First-principles data

## HfO2: the (−111) surface of monoclinic HfO2 with 1 C, 2 F and 3 H added, structure 6802c0
PBEsol results
E − E_start: -5.72 eV

## Si: the Si(001) surface with 1 Cl and 2 Ge added, structure 82f980
r2SCAN results
E − E_start: -1.95 eV